Task: estimate the rev-vdW-DF2 result for the conversion of MoO2Cl2(g) and 5/2 SiH4(g) into MoSi2(s), 1/2 SiCl4(g), 3 H2(g) and 2 H2O(g) (remark: this method missed its lab check, putting depositions too far uphill).
Answer: electronic reaction energy -2.88 eV, reaction free energy with each gas at 1 bar (200 °C) -3.52 eV, reaction free energy with each gas at 1 bar (300 °C) -3.70 eV and reaction free energy with each gas at 1 bar (400 °C) -3.88 eV

Q: What does RPBE//rev-vdW-DF2 give for the reaction of WBr5(g) with 5/8 Si2H6(g) to give W(s), 5/4 SiBr4(g) and 15/8 H2(g) (remark: this method missed its lab check, putting depositions too far uphill)?
A: The electronic reaction energy is -2.61 eV, the reaction free energy with each gas at 1 bar (200 °C) is -3.30 eV, the reaction free energy with each gas at 1 bar (300 °C) is -3.43 eV and the reaction free energy with each gas at 1 bar (400 °C) is -3.55 eV.

Task: estimate the RPBE//rev-vdW-DF2 result for the reaction Ir(C2H4)2(acac)(g) + 7/2 O2(g) → Ir(s) + 9 CO(g) + 15/2 H2(g) (acac: acetylacetonate) (remark: this method missed its lab check, putting depositions too far uphill).
Answer: electronic reaction energy -3.73 eV, reaction free energy with each gas at 1 bar (200 °C) -13.64 eV, reaction free energy with each gas at 1 bar (300 °C) -15.32 eV and reaction free energy with each gas at 1 bar (400 °C) -17.00 eV

Q: What does RPBE//rev-vdW-DF2 give for the reaction Ni(EtCp)2(g) + 14 NH3(g) → Ni(s) + 14 HCN(g) + 23 H2(g) (remark: this method missed its lab check, putting depositions too far uphill)?
A: The electronic reaction energy is 27.80 eV, the reaction free energy with each gas at 1 bar (200 °C) is 8.52 eV, the reaction free energy with each gas at 1 bar (300 °C) is 5.61 eV and the reaction free energy with each gas at 1 bar (400 °C) is 2.64 eV.

Q: What does r2SCAN+rVV10//rev-vdW-DF2 give for the reaction CoCp2(g) + 10 HCOOH(g) → Co(s) + 20 CO(g) + 15 H2(g) (remark: this method missed its lab check, putting depositions too far uphill)?
A: The electronic reaction energy is 25.08 eV, the reaction free energy with each gas at 1 bar (200 °C) is 5.24 eV, the reaction free energy with each gas at 1 bar (300 °C) is 1.92 eV and the reaction free energy with each gas at 1 bar (400 °C) is -1.42 eV.

Q: What does r2SCAN+rVV10//rev-vdW-DF2 give for the reaction Cu(hfac)(cod)(g) + 1/2 chd(g) → Cu(s) + Hhfac(g) + cod(g) + 1/2 C6H6(g) (Hhfac: hexafluoroacetylacetone (enol), chd: 1,3-cyclohexadiene, cod: 1,5-cyclooctadiene, hfac: hexafluoroacetylacetonate) (remark: this method missed its lab check, putting depositions too far uphill)?
A: The electronic reaction energy is -0.02 eV, the reaction free energy with each gas at 1 bar (200 °C) is -0.86 eV, the reaction free energy with each gas at 1 bar (300 °C) is -1.03 eV and the reaction free energy with each gas at 1 bar (400 °C) is -1.19 eV.

Q: What does RPBE//rev-vdW-DF2 give for the reaction Co(tmeda)Cl2(g) + 5/3 AlI3(g) → CoAl(s) + 2/3 AlCl3(g) + 1/2 C2H4(g) + 2 HCN(g) + 5/2 I2(g) + 3 CH4(g) (tmeda: tetramethylethylenediamine) (remark: this method missed its lab check, putting depositions too far uphill)?
A: The electronic reaction energy is 2.55 eV, the reaction free energy with each gas at 1 bar (200 °C) is -2.14 eV, the reaction free energy with each gas at 1 bar (300 °C) is -3.00 eV and the reaction free energy with each gas at 1 bar (400 °C) is -3.85 eV.

Task: estimate the RPBE//rev-vdW-DF2 result for the reaction Ru(C2H5)Cp(CO)2(g) + 71/12 O3(g) → Ru(s) + 9 CO2(g) + 13/4 H2(g) + 7/4 H2O(g) (remark: this method missed its lab check, putting depositions too far uphill).
Answer: electronic reaction energy -44.60 eV, reaction free energy with each gas at 1 bar (200 °C) -49.09 eV, reaction free energy with each gas at 1 bar (300 °C) -49.97 eV and reaction free energy with each gas at 1 bar (400 °C) -50.84 eV

Task: estimate the optB88-vdW//rev-vdW-DF2 result for the reaction TiI4(g) + 1/2 H2(g) + NH3(g) → TiN(s) + 4 HI(g) (remark: this method missed its lab check, putting depositions too far uphill).
Answer: electronic reaction energy 1.65 eV, reaction free energy with each gas at 1 bar (200 °C) 0.42 eV, reaction free energy with each gas at 1 bar (300 °C) 0.25 eV and reaction free energy with each gas at 1 bar (400 °C) 0.08 eV

Task: estimate the RPBE//rev-vdW-DF2 result for the reaction Ti(CH3)Cl3(g) + 7 SiH3Cl(g) → TiSi2(s) + 5 SiCl2(g) + 10 H2(g) + CH4(g) (remark: this method missed its lab check, putting depositions too far uphill).
Answer: electronic reaction energy 5.62 eV, reaction free energy with each gas at 1 bar (200 °C) 0.67 eV, reaction free energy with each gas at 1 bar (300 °C) -0.26 eV and reaction free energy with each gas at 1 bar (400 °C) -1.20 eV

Task: estimate the optB88-vdW//rev-vdW-DF2 result for the reaction Hf(CH3O)(MeCp)2(CH3)(g) + SiH4(g) → HfSi(s) + 2 cyclo[C(CH2)CHCHCHCH](g) + HCHO(g) + 3 H2(g) + CH4(g) (remark: this method missed its lab check, putting depositions too far uphill).
Answer: electronic reaction energy 5.13 eV, reaction free energy with each gas at 1 bar (200 °C) 1.44 eV, reaction free energy with each gas at 1 bar (300 °C) 0.78 eV and reaction free energy with each gas at 1 bar (400 °C) 0.11 eV

Task: estimate the optB88-vdW//rev-vdW-DF2 result for the reaction 7/2 Ti(N(CH3)2)2Cl2(g) + 1/2 Si2Cl6(g) → TiSi(s) + 5/2 TiCl4(g) + 7 CH3NCH2(g) + 7/2 H2(g) (remark: this method missed its lab check, putting depositions too far uphill).
Answer: electronic reaction energy 10.46 eV, reaction free energy with each gas at 1 bar (200 °C) 3.33 eV, reaction free energy with each gas at 1 bar (300 °C) 2.12 eV and reaction free energy with each gas at 1 bar (400 °C) 0.89 eV

Q: What does RPBE//rev-vdW-DF2 give for the reaction 5 TaCl5(g) + 7/2 H2(g) + 6 NH3(g) → Ta5N6(s) + 25 HCl(g) (remark: this method missed its lab check, putting depositions too far uphill)?
A: The electronic reaction energy is 13.31 eV, the reaction free energy with each gas at 1 bar (200 °C) is 5.53 eV, the reaction free energy with each gas at 1 bar (300 °C) is 4.29 eV and the reaction free energy with each gas at 1 bar (400 °C) is 3.02 eV.

Task: estimate the rev-vdW-DF2 result for the reaction of one CoH(PF3)4, one Si2Cl6 and 5/2 H2, all in the gas phase, to give one solid CoSi2 plus 4 gaseous PF3 and 6 gaseous HCl (remark: this method missed its lab check, putting depositions too far uphill).
Answer: electronic reaction energy 5.04 eV, reaction free energy with each gas at 1 bar (200 °C) 0.69 eV, reaction free energy with each gas at 1 bar (300 °C) -0.15 eV and reaction free energy with each gas at 1 bar (400 °C) -0.98 eV

Task: estimate the r2SCAN+rVV10//rev-vdW-DF2 result for the reaction Pt(acac)2(g) + 19 O3(g) → Pt(s) + 6 CO2(g) + 4 CO(g) + 19 O2(g) + 7 H2O(g) (acac: acetylacetonate) (remark: this method missed its lab check, putting depositions too far uphill).
Answer: electronic reaction energy -69.00 eV, reaction free energy with each gas at 1 bar (200 °C) -80.40 eV, reaction free energy with each gas at 1 bar (300 °C) -82.76 eV and reaction free energy with each gas at 1 bar (400 °C) -85.08 eV

Q: What does RPBE//rev-vdW-DF2 give for the reaction RhCp(CO)2(g) + 25/2 O3(g) → Rh(s) + 5 CO2(g) + 2 CO(g) + 25/2 O2(g) + 5/2 H2O(g) (remark: this method missed its lab check, putting depositions too far uphill)?
A: The electronic reaction energy is -43.07 eV, the reaction free energy with each gas at 1 bar (200 °C) is -48.70 eV, the reaction free energy with each gas at 1 bar (300 °C) is -49.90 eV and the reaction free energy with each gas at 1 bar (400 °C) is -51.08 eV.